Computed values

Task: estimate the PET-MAD-S 1.6+D3(BJ) (machine-learned potential) result for AlBNP in P-6m2.
Answer: V/N 15.9 Å3/atom

Q: What does AM05 give for TaMoC2 in P4/mmm, no. 123?
A: The V/N is 10.5 Å3/atom.